Compound	Case	Method	Remark	Unrelaxed binding energy of Cl (cost of removal as a neutral atom, all atoms fixed) [eV]
Si(111) surface capped with one H per outermost atom and then modified by adding HCl at an areal density of 0.9 nm⁻²	recoil ejection of Cl from the surface, outward normal impulse on the chlorine atom, bound to 1 surface silicon atom and recessed 0.15 Å from the highest atom, 1.15 nm² simulation cell at 0 K	r2SCAN+rVV10 on r2SCAN geometries	the same calculation in r2SCAN missed its lab check on differences between elements' cohesive energies	4.27